Q: What does transition-state theory on optB88-vdW//r²SCAN+rVV10 (no better than guessing on published processes) give for the initial uptake of tetrakis(tert-butoxo)hafnium after the inhibitor bis(dimethylamino)dimethylsilane (100 Pa; a layer with a one-molecule gap in each cell wherever it stays) on bare Ru(0001) vs. a-HfO2 (6.7 OH/nm²) (precursor at 10 Pa) (remark: r2SCAN+rVV10 missed its lab check on sticking probabilities; first steps on ideal surfaces, not a film's selectivity; one patch of a glass that a learned potential made; this approach missed its lab check on selectivity; uptake on HfO2 is rough; uptake on Ru(0001) may be too high)?
A: The lg of the substrate-to-substrate uptake rate ratio, Ru(0001) divided by HfO2, T = 150 °C is 0.0, the lg of the substrate-to-substrate uptake rate ratio, Ru(0001) divided by HfO2, T = 250 °C is -0.7 and the lg of the substrate-to-substrate uptake rate ratio, Ru(0001) divided by HfO2, T = 350 °C is -1.1.